First-principles data

PBEsol gives lead tin carbide (PbSn$_{2}$C$_{3}$) [P3m1, no. 156] (ε_[0001] = -1%, uniaxial) a volume of 16 Å³/atom.